## layered hexagonal phase of Al0.75Sc0.25N with hafnium on 6.25% of the cation sites and a compensating cation-vacancy concentration of 2.08% of those sites, constrained to stay flat, 0% biaxial strain relative to the wurtzite phase's (0001) plane, one Al32Sc12Hf3N48 SQS cell
HSE06 on r2SCAN+rVV10 geometries results
remark: not checked against measurements
valence band maximum relative to that of the wurtzite film, aligned at the anions: 0.68 eV
conduction-band minimum (CBM) position vs. that of the WZ film, with energies lined up at the anions: -0.29 eV

## layered hexagonal AlN co-doped with 8.33 cat% Mg and 8.33 cat% Zr, held flat, +2% biaxial strain relative to the wurtzite phase's (0001) plane, one Al40Mg4Zr4N48 SQS cell
HSE06 on r2SCAN+rVV10 geometries results
remark: not checked against measurements
valence band maximum relative to that of the wurtzite film, aligned at the anions: 0.93 eV
conduction-band minimum (CBM) position vs. that of the WZ film, with energies lined up at the anions: 0.07 eV